crystal & symmetry & theory & lowest optical phonon at the zone centre (negative if imaginary) [cm⁻¹] \\
\hline
TaNbN2 & Imm2 & SevenNet-0+D3(BJ) (machine-learned potential) & 137.4 \\